First-principles data

We ran PET-OMat-S (machine-learned potential) on orthorhombic TaNbCrC₃ (Imm2, #44) and found that its K_0 is 268 GPa. We ran DFT (PBE) on KBiO2 (C2/c) and found that its calculated electronic band gap is 1.9 eV. We ran WC on cubic SiSn (Fm-3m, #225) (ε_biax = +1.5% in the (001) plane) and found that its DOS near E_F (about ±0.2 eV) is 0.533 states/eV per atom, its Fermi-surface average of v_F is 12.72 10⁵ m/s, its E(ε) − E(0) is 6.005 meV per atom and its avg. in-plane stress (+ = tension) is 2.915 GPa. We ran LDA+SOC on orthorhombic V₂WMoTe₈ (Pmm2, #25) (ε_biax = +1.5% in the (010) plane) (remark: doubtful) and found that its DOS near E_F (about ±0.4 eV) is 0.548 states/eV per atom. We ran DFT (PBE) on trigonal GaAl₂As₃ (P3m1, #156) (remark: doubtful: it includes the strain energy of another functional's geometry) and found that its formation energy from the elements is -0.4 eV atom⁻¹. When tetragonal MgSc₂O₄ (I4/mmm, #139) is calculated with rigid-ion Morse (force field) (remark: without LO-TO splitting), the top zone-centre optical mode is 905 cm^-1. We ran DFT (PBE) on cubic Ru₃Rh (Pm-3m, #221) (+3% (110) biaxial strain, out-of-plane dimension fixed) and found that its DOS near E_F (about ±0.2 eV) is 1.136 states/eV per atom, its Fermi-surface average of v_F is 5.452 10⁵ m/s, its E(ε) − E(0) is 52.66 meV per atom and its avg. in-plane stress (+ = tension) is 18.46 GPa. We ran DFT-LDA on hexagonal Pd₂Co₂GeSi (P-6m2, #187) (same cell size and shape as Pd₂Ir₂GeSi) and found that its DOS near E_F (about ±0.2 eV) is 0.824 states/eV per atom, its DOS spin polarization near E_F is -24.94 % and its largest on-site spin moment is 0.463 μB. We ran SevenNet-0 (machine-learned potential) on a 2D form of MoReSe₄ (isotropic in-plane strain of +3%) and found that its E(ε) − E(0) is 16.92 meV per atom and its average in-plane stress (tensile positive) is 2.663 N/m. We ran MS2 on tetragonal SiSnO₄ (P-4m2, #115) and found that its effective mass of electrons is 0.24 m0. When tetragonal SrPbZrOsO₆ (I-4, #82) is calculated with DFT (PBEsol), the net magnetic moment μ is 0.2 μB/atom. We ran PET-OMat-S+D3(BJ) (machine-learned potential) on monoclinic Hg₃S₂Te (C2, #5) and found that its mean atomic volume is 26 Å³/atom. We ran revPBE+D3(BJ) on orthorhombic GeSiO₄ (P2₁2₁2, #18) (at 2 GPa) and found that its calculated minimum vertical band gap is 3.031 eV. We ran DFT (PBE) on cubic LaAlO3 (Pm-3m) (-1% uniaxial strain along [110]) (remark: without LO-TO splitting) and found that its top zone-centre optical mode is 658 cm^-1. We ran DFT (r2SCAN) on Au4InSn (R3) and found that its lattice parameter along the a axis is 5.615 Å, its cell length c is 13.22 Å, its ρ_calc is 14.09 g/cc and its ⟨d_NN⟩ is 2.824 Å. When a 2D form of W₄STe₇ is calculated with rVV10, the calculated electronic band gap is 0.0 eV.